When the reaction AsH3(g) + Cl* → AsH2* + HCl(g) (exchange with a surface group; the two bonds swap partners) at a surface Si atom on Cl-terminated Si(111) (simulation cell of area 1.15 nm²) is calculated with HSE06-D3(BJ)//r²SCAN+rVV10 (remark: its k-points omit Γ, so the gap may be too wide), the calculated gap of the thin slab with its surface states (before the step) is 1.62 eV, the highest occupied level of the slab (before the step, relative to vacuum) is -6.32 eV, the lowest unoccupied level of the slab (before the step, relative to vacuum) is -4.70 eV, the calculated gap of the thin slab with its surface states (at the transition state) is 1.64 eV, the calculated gap of the thin slab with its surface states (after the step, with any gaseous product gone) is 1.62 eV and the highest occupied level of the slab (after the step, with any gaseous product gone, relative to vacuum) is -6.14 eV.

We ran HSE06-D3(BJ)//r²SCAN+rVV10 on the etch step (*O)SiF3 + HBr(g) → *OH + SiBrF3(g) (HBr breaking the last Si-O back bond; once the site has reacted with 2 HF) on (101) surface of α-cristobalite SiO₂ with a single-silanol density of 4.9 nm⁻² (in-plane cell area of 1.63 nm²) and found that its calculated gap of the thin slab with its surface states (before the step) is 7.73 eV, its highest occupied level of the slab (before the step, relative to vacuum) is -9.20 eV, its lowest unoccupied level of the slab (before the step, relative to vacuum) is -1.47 eV, its calculated gap of the thin slab with its surface states (after the step, with any gaseous product gone) is 7.70 eV, its highest occupied level of the slab (after the step, with any gaseous product gone, relative to vacuum) is -9.09 eV and its lowest unoccupied level of the slab (after the step, with any gaseous product gone, relative to vacuum) is -1.39 eV.

We ran r²SCAN+rVV10 on the etch step (*N)3Si(NH2) + HF(g) + H2O(g) → (*N)2SiF(NH2) + *NH + H2O(g) (HF breaking the Si-N back bond, with H2O as the proton's relay) on a-Si₃N₄ surface at coverages of 4.3 nm⁻² for NH₂ and 4.3 nm⁻² for NH (Si site, reactant r(Si-N) = 1.73, 1.73, 1.79, 1.79 Å, rupture of the 1.79 Å bond, A_cell = 1.16 nm²) (remark: one patch of a glass that a learned potential made; one site of one small amorphous model; the surface is metastable, as it has a lower form) and found that its calculated gap of the thin slab with its surface states (before the step) is 3.74 eV.